Computed values

PBEsol+SOC predicts that Pt5HgP [P4/mmm] has a Drude plasma energy of 3.8 eV, a root-mean-square Fermi velocity of 0.43 ×10⁶ m/s, a logarithmic average phonon frequency ω_log of 10 meV, a coupling-weighted RMS phonon energy of 15 meV, a λ⟨ω²⟩ of 62 meV² and a λ-weighted median phonon energy of 10 meV. HSE06+SOC predicts that electrons in the conduction band of ordered Rb0.5Li0.5Br [Cmcm, #63] has a S (900 K, doping 1e+18 cm⁻³) of -511 uV/K, a S (900 K, doping 1e+19 cm⁻³) of -315 uV/K and a S (900 K, doping 1e+20 cm⁻³) of -138 uV/K. DFT-r2SCAN predicts that Sn2HfBa3O9 [P-3m1, #164] (at 600 K) has a phonon frequency below which 50% of the heat is carried of 69 cm⁻¹ and a phonon frequency below which 90% of the heat is carried of 280 cm⁻¹. r2SCAN+SOC gives La3Si3Cl2 [C2/m] (remark: The undoped crystal's own electrons and holes change the coefficient by 10 μV/K or more up to 10²¹ per cm³ at 300 K, up to 10²¹ at 600 K and up to 10²¹ at 900 K, and the second set's often at heavier doping and lower temperature too. Those values, of which some even have their sign reversed, hang on the overlap, and on giving electrons and holes the same relaxation time. r2SCAN can close a real gap. HSE06 gives these bands no gap) an intrinsic carrier concentration at 300 K of 2.7e+21 cm⁻³, an intrinsic carrier concentration at 600 K of 2.7e+21 cm⁻³ and an intrinsic carrier concentration at 900 K of 2.7e+21 cm⁻³.